Computed values

Crystal & Case & Theory & Remark & Initial-state contribution to the Zn 1s binding energy shift from the average over Zn atoms in the defect-free film [eV] & Change in the atom's initial-state Zn 1s binding energy on introducing the defect [eV] \\
\hline
amorphous InGaZnO4 (cooled at 270 K/ps) & Zn atom (bonded to 4 O; 2.81 Å from the defect) at an O vacancy holding one H (charge -1; as H on metal; the missing O was bonded to 2 In and 2 Zn; nearest metals Zn at 1.9 Å, In at 2.0 Å, In at 2.5 Å, Zn at 2.8 Å and In at 3.5 Å) & DFT (r2SCAN) & not checked against measurements; a learned potential made the glass; metals trap two of the electrons, and in HSE06 such forms are almost never as stable as charge +1; includes a lasting rearrangement of the glass; without the cell's charged background, about 0.2 eV higher per unit of positive charge; with the core hole its sign may differ & -0.35 & 0.08 \\